Rb2SnTe5 (space group I4/mcm), (110) surface, ending in half a plane of Rb over Te, from the bulk band edges / r2SCAN+rVV10 / valence band maximum below the vacuum level 3.3 eV
MgCdTe2 (space group Pmc21), (010) surface, ending in MgTe over CdTe, from the bulk band edges / HSE06 / valence band maximum below the vacuum level 6.1 eV
G-lanthanum disilicate(001) surface, terminated by 2 O over La and SiO, from the bulk band edges / r²SCAN / valence band maximum below the vacuum level 7.1 eV
aluminum tantalate(40-1) surface (space group C2/m, monoclinic), terminated by 2 O over Ta, from the bulk band edges / HSE06 / valence band maximum below the vacuum level 8.5 eV
Al$_4$(P$_2$S$_6$)$_3$(001) surface (space group C2, monoclinic), terminated by 9 S over 3 P, from the bulk band edges / r2SCAN+rVV10 / valence band maximum below the vacuum level 6.5 eV
Ga(SO$_4$)F(11-1) surface (space group C2/c, monoclinic), terminated by O over S, O and 2 O, from the bulk band edges / r²SCAN / valence band maximum below the vacuum level 10.6 eV
MoSb$_2$O$_6$(1-10) surface (space group P-1, triclinic), terminated by O over MoSb$_2$, O and 2 O, from the bulk band edges / HSE06 / valence band maximum below the vacuum level 6.9 eV
silver palladium oxide Ag$_2$PdO$_2$ (space group Immm, orthorhombic), (001) slab, terminated by AgO over Pd, from the bulk band edges / r²SCAN / valence band maximum below the vacuum level 4.8 eV